ThNiP (space group P4/nmm); r2SCAN meta-GGA; volume: 18.3 Å³ per atom
Ru2GaAl3 (space group C2); r2SCAN meta-GGA; volume: 13.8 Å³ per atom
K<sub>2</sub>Sr(O<sub>2</sub>)<sub>2</sub> (space group P-4m2); r2SCAN meta-GGA; formation energy: -1.37 eV per atom
H5As3O10 (space group P1); r2SCAN meta-GGA; formation energy: -1.13 eV per atom; vs measured: (As2O5)3(H2O)5 (phase not stated): formation enthalpy -4248.4 kJ/mol (298 K)
NaSrFeF<sub>6</sub> (space group P-31c); r2SCAN+U; calculated band gap: 4.11 eV
RbRh<sub>2</sub>Ge<sub>2</sub> (space group I4/mmm); r2SCAN meta-GGA; bulk modulus: 36 GPa
Nb<sub>3</sub>S<sub>5</sub> (space group Cm); DFT (PBE); volume: 19.1 Å³ per atom
BaRuH8 (space group P4/nnc); HSE06 hybrid DFT; calculated least direct gap: 4.60 eV
Th<sub>2</sub>Mn<sub>2</sub>Co<sub>15</sub> (space group R-3m); r2SCAN meta-GGA; calculated band gap: 0.00 eV
Lu3Co2Ir5B2 (space group Cm); r2SCAN meta-GGA; calculated band gap: 0.00 eV
PbNi<sub>2</sub>TeO<sub>6</sub> (space group Cmcm); r2SCAN+rVV10; density: 6.61 g/cm³; cohesive energy: 4.49 eV/atom
EuSb2O4Cl (space group P4/mmm); r2SCAN meta-GGA; magnetic moment: 0.00 μB per atom
Sr<sub>2</sub>AsF (space group Cmcm); r2SCAN meta-GGA; density: 4.31 g/cm³; energy above competing phases: -3 meV/atom; cohesive energy: 4.27 eV/atom
Ti3HgB2F2 (space group P3m1); r2SCAN+rVV10; density: 6.79 g/cm³; cohesive energy: 5.34 eV/atom; states at Fermi level: 0.196 per eV per atom
NiSi3P4 (space group I-42m); r2SCAN meta-GGA; density: 3.20 g/cm³; energy above competing phases: -14 meV/atom; cohesive energy: 4.32 eV/atom
PbFeF<sub>7</sub> (space group C2/m); r2SCAN+U; formation energy: -2.29 eV per atom